When Cs2AlH4F [P4/mmm] is calculated with LDA (remark: doubtful: it includes the strain energy of another functional's geometry), the ΔE$_{mix}$ vs. P4/mmm Cs$_2$AlF$_5$ and P4/mmm Cs$_2$AlH$_5$ is 25.86 meV/atom.